First-principles data

When Pd5Hg (Cm) is calculated with r2SCAN meta-GGA (remark: the magnetic order is undecided), the net magnetic moment μ is 0.16 Bohr magnetons per atom. When LiZr3Zn2N (Fd-3m) is calculated with r2SCAN meta-GGA, the net magnetic moment μ is 0.24 Bohr magnetons per atom.